Simulation summary

orthorhombic Mg2PdSr (#63) was studied in PET-OMat-S (machine-learned potential), where its atomic volume equals 25.7 A^3/atom.
orthorhombic CoFe3Ni8 (#65) was studied in mBEEF (remark: doubtful: it includes the strain energy of another functional's geometry), where its formation energy per atom equals -0.15 eV/atom.